Simulation summary

When N_Si at an a-type edge threading dislocation in silicon carbide (SiC) (P63mc) (4H, Burgers vector b = 1/3⟨11-20⟩, dislocation line ∥ [0001], (1-100) glide plane, most stable core found, one defect every 10.1 Å along the dislocation) is calculated with r²SCAN, the nearest-neighbour distance of N in the bulk, charge state +1 is 1.67 Å and the Löwdin charge of N in the bulk, charge state +1 is 0.05 e. We ran r²SCAN on nitrogen on the sulfur sublattice at the Zn-core 30° Shockley partial dislocation in zinc sulphide (ZnS) (F-43m) (Burgers vector 1/6⟨112⟩, line along ⟨110⟩, glide plane (111), core structure: glide set, unreconstructed, one defect per 15.2 Å of line) and found that its nearest-neighbour distance of N in the bulk, charge state -1 is 1.95 Å and its Löwdin charge of N in the bulk, charge state -1 is -1.64 e.